Crystal; Theory; Remark; d(N–H) in the adsorbate [angstrom]
Ta(HI)(NH)I4 adsorbed on N-terminated ε-TaN(10-11); rev-vdW-DF2; some starts fell apart, so it may be short-lived; 1.07